Calculated properties

formula  space group  method  result
CsPtH2F8  P-1  DFT-HSE06  magnitude of the largest Pt magnetic moment within atomic spheres 0.44 Bohr magnetons
Ba3RhN3  P6_3/m  DFT-HSE06  magnitude of the largest Rh magnetic moment within atomic spheres 0.16 Bohr magnetons; magnitude of the largest N magnetic moment within atomic spheres 0.11 Bohr magnetons
PdTaF6  C2/m  DFT-HSE06  magnitude of the largest Pd magnetic moment within atomic spheres 0.83 Bohr magnetons
VSb3(PO4)6  R3  DFT-HSE06  magnitude of the largest V magnetic moment within atomic spheres 1.56 Bohr magnetons